r²SCAN run on a-InGaZnO4 model prepared by cooling at 3 K/ps, In atom (bonded to 5 O; 3.92 Å from the defect) at an O vacancy holding one H (charge +1; as H on metal; the missing O was bonded to 2 In and 1 Zn; nearest metals Zn at 1.8 Å, In at 2.1 Å, In at 2.1 Å, Ga at 3.3 Å and Zn at 3.5 Å) (remark: such values missed their lab check, which had only other elements; a learned potential made the glass) finished: ¹¹⁵In NMR quadrupolar coupling parameter C_Q = 104 MHz, ηQ = 0.27